Crystal, System, Theory, Remark, Result
"thermal ALD of TiSi2 on Si-terminated C49-TiSi2(021) (axes a < c < b) from TiI4, then SiHCl3, then H2", "doses: 10 Pa for 2 s then 100 Pa for 10 s then 100 Pa for 10 s, with 5 s purges", a mean-field microkinetic model on r²SCAN+rVV10//rev-vdW-DF2 (worse than guessing on published processes), "this model missed its lab check; some by-products' volatility is assumed; saturation is unsure, as dense layers rebuild the surface; etching; that may be false, as this functional puts deposition too far uphill", net Si growth per cycle (400 °C) -0.46 atoms/nm²; net Ti growth per cycle (400 °C) -0.23 atoms/nm²
"thermal ALD of Ti5Si3 on Si/Ti-terminated Ti5Si3(0001) from TiI4, then SiH3Cl", "doses: 10 Pa for 2 s then 100 Pa for 10 s, with 5 s purges", a mean-field microkinetic model on rev-vdW-DF2 (worse than guessing on published processes), "this model missed its lab check; some by-products' volatility is assumed; no growth of Ti5Si3; that may be false, as this functional puts deposition too far uphill; not yet steady", net Si growth per cycle (200 °C) 0.060 atoms/nm²; net Ti growth per cycle (200 °C) 0.029 atoms/nm²